Computed values

In5Ag in P4/mmm, (1 1 0) facet, 4.6 Å slab / rMS-RPBEl (remark: doubtful: it includes the strain energy of another functional's geometry) / specific surface energy 0.47 J m-2
MoW2Nb2 in Fmm2, (1 1 0) facet, 5.2 Å slab / PET-OMat-S (machine-learned potential) / specific surface energy 2.79 J m-2
BaScSn in P4/nmm, (100) surface, 5.0 Å film / HSE06 (remark: doubtful: it includes the strain energy of another functional's geometry) / specific surface energy 0.71 J m-2
SnIrLa in P-62m, (10-10) facet, 6.4 Å slab / r2SCAN+SOC (remark: doubtful: it includes the strain energy of another functional's geometry) / specific surface energy 1.14 J m-2
MgSnN2 in Pna21, (100) surface, 5.9 Å film / HSE06 / specific surface energy 1.65 J m-2
AcSCl in F-43m, (1 1 0) facet, 12.3 Å slab / HSE06 / specific surface energy 0.46 J m-2
Sn2InCu in P4/mmm, (1 1 0) facet, 6.8 Å slab / PET-OMat-S (machine-learned potential) / specific surface energy 0.31 J m-2
RhHfSi in Pnma, (0 0 1) facet, 11.1 Å slab / SevenNet-l3i5 (machine-learned potential) / specific surface energy 1.98 J m-2
Cr3WV2 in Cmmm, (1 0 0) facet, 4.1 Å slab / HSE06 (remark: doubtful: it includes the strain energy of another functional's geometry) / specific surface energy 3.46 J m-2
NiPt3Fe2 in P4/mmm, (1 1 0) facet, 7.6 Å slab / vdW-DF-C09 (remark: doubtful: it includes the strain energy of another functional's geometry) / specific surface energy 2.91 J m-2
IrCa4 in I41/amd, (0 0 1) facet, 6.1 Å slab / r2SCAN+SOC (remark: doubtful: it includes the strain energy of another functional's geometry) / specific surface energy 0.52 J m-2
Hg2Cd3S4Se in I-4m2, (1 0 0) facet, 6.3 Å slab / LDA (remark: doubtful: it includes the strain energy of another functional's geometry) / specific surface energy 0.47 J m-2